Calculated properties

[DD-RSH-CAM] Zn2SeS (#115), interstitial hydrogen atom: (+/-) charge transition level above the VBM = 2.25 eV, (+/-) charge transition level below the CBM = 1.13 eV
[r²SCAN+rVV10] Sr7Bi3O2 (#139), (103) facet, Sr-terminated, with SrO beneath: electron work function = 2.5 eV
[HSE06 hybrid DFT] potassium aurate (KAuO2) (#47), (010) facet, terminated by a half layer of K, with AuO2 beneath, from the bulk band edges: conduction band minimum below the vacuum level = 0.9 eV
[r²SCAN+rVV10] Cu2Al2Te3S (#5), (11-1) facet, CuAlTeS-terminated, with Al beneath, from the bulk band edges: conduction band minimum below the vacuum level = 3.6 eV
[r²SCAN+rVV10 with HSE06 band edges] Ba2InSbSe5 (#36), indium on the antimony site, under the most favorable growth conditions for the defect (remark: further charges may be stable; By its imaginary polar vibration the perfect crystal would distort at 0 K, and these numbers are for the undistorted form): E_form (EF at midgap) = 0.25 eV
[r2SCAN meta-GGA] ZnB3O4(OH)3 (#14), (010) facet, B-terminated, with OH beneath, from the bulk band edges: valence band maximum below the vacuum level = 7.3 eV
[r2SCAN meta-GGA] BaAgSeF (#129), (102) facet, AgF-terminated, with Se beneath: calculated energy gap at the surface = 1.44 eV
[r²SCAN with HSE06 band edges] IrV3O9 (C2/c), V on Ir's site (remark: further charges may be stable): no-phonon line energy for electron trapping by the defect in charge state +1 = 0.98 eV, dFC (electron capture, initial charge state +1) = 0.20 eV, mean phonon energy of the q → q − 1 electron-capture transition with q = +1 = 77 meV, lower-bound Huang-Rhys factor for capture of an electron by the defect with charge +1 = 2.5, classical barrier for nonradiative electron capture in the +1 charge state = 0.79 eV, PL peak position for radiative electron capture by the +1 charge state = 0.78 eV
[r²SCAN with HSE06 band edges] InAl2P3 (#9), indium-site magnesium, under the most favorable growth conditions for the defect: defect formation energy of the +1 charge state for EF at the valence band edge = 2.14 eV, defect formation energy of the 0 charge state for EF at the valence band edge = 1.59 eV, defect formation energy of the -1 charge state for EF at the valence band edge = 1.65 eV
[r²SCAN+rVV10] Ba4Fe3Se10 (#14), (011) facet, Ba-terminated, with Se beneath, from the bulk band edges: conduction band minimum below the vacuum level = 4.0 eV
[r2SCAN meta-GGA] fluorite-type AuGa2, neutral gallium monovacancy, Ga-rich: ΔEf without atomic relaxation = 1.03 eV
[HSE06 hybrid DFT] digallium pentatelluride (Ga2Te5) (#36), tellurium-site iodine, site 4a: 0 0.14 0.57 (remark: further charges may be stable): (+/-) charge transition level above the VBM = 1.15 eV, (+/-) charge transition level below the CBM = 0.09 eV
[r²SCAN+rVV10 with HSE06 band edges] SnSiSe3 (#14), selenium-site fluorine, 4e (0.51, 0.72, 0.81), under optimal growth conditions for forming this defect: E_form (EF at midgap) = 1.05 eV
[HSE06 hybrid DFT] Mg0.25Zn0.75SiN2 (Pna21), random alloy: calculated VBM–CBM gap = 5.0 eV
[r²SCAN+rVV10] manganese bismuth telluride (Bi2MnTe4) (#166), (0001) facet, Te-terminated, with Bi beneath: calculated energy gap at the surface = 0.91 eV
[r²SCAN with HSE06 band edges] AgGeSiP3 (Cm), C on P's site, site 2a at 0.82 0 0.58, in the growth that favours it most: defect formation energy of the 0 charge state for EF at the valence band edge = 1.74 eV, defect formation energy of the -1 charge state for EF at the valence band edge = 1.79 eV
[r²SCAN+rVV10] 3R-tungsten diselenide (#160), electron trapped by its own lattice distortion (remark: no self-trapped carrier was found): energy gain of the trapped state over the delocalized state = 0.00 eV
[HSE06 hybrid DFT] Na2Ca3Si6O16 (#2), silicon-site aluminum, crystallographic site 2i, (x, y, z) = (0.11, 0.9, 0.86) (remark: further charges may be stable): (0/-) charge transition level above the VBM = 1.12 eV, (0/-) charge transition level below the CBM = 4.96 eV
[r2SCAN meta-GGA] Al0.031B0.969As (#216), chemically disordered alloy: mixing enthalpy = 28.7 meV/atom, Ω (regular solution model) = 1.927 eV per shared site, calculated density = 5.13 g/cc, volume expansion relative to Vegard's rule = 0.1 %
[r2SCAN meta-GGA] CaAg2 (#74), (001) facet, Ca-terminated, with 2 Ag beneath: half the trace of the surface stress tensor (tensile positive) = 0.7 N/m
[r2SCAN meta-GGA] Gd0.5Y0.5TaO4 (C2/c), random alloy: mean first-shell distance R for Gd–O pairs = 2.39 Å, mean first-shell distance R for Y–O pairs = 2.37 Å
[r²SCAN+rVV10 with HSE06 band edges] Ga7AlSb8 (#216), aluminum monovacancy, under the most favorable growth conditions for the defect (remark: further charges may be stable): defect formation energy of the 0 charge state for EF at the valence band edge = 2.78 eV, defect formation energy of the -1 charge state for EF at the valence band edge = 2.79 eV, defect formation energy of the -2 charge state for EF at the valence band edge = 2.87 eV, defect formation energy of the -3 charge state for EF at the valence band edge = 3.04 eV
[r²SCAN+rVV10 with HSE06 band edges] indium(III) telluride (In2Te3) (#109), indium-site tin: number of unpaired electrons in the +1 charge state = 0.00, number of unpaired electrons in the 0 charge state = 1, number of unpaired electrons in the -1 charge state = 0.00
[r2SCAN meta-GGA] Ca2ScTaO6 (#11), (010) facet, Ca2O2-terminated, with 2 O beneath, from the bulk band edges: conduction band minimum below the vacuum level = 0.6 eV